Computed values

Within r2SCAN, orthorhombic NaZn2(SeO3)2(OH) (Pnma) is found to have a hole effective mass along the c axis of 3.7 mₑ, a m_h* along b of 4.4 mₑ and an a-axis hole effective mass of 6.5 mₑ. Within r2SCAN, trigonal HgMnPoO6 (P312) is found to have an effective mass of holes in the a–b plane of 2.2 mₑ and a hole effective mass along the c axis of 1.0 mₑ.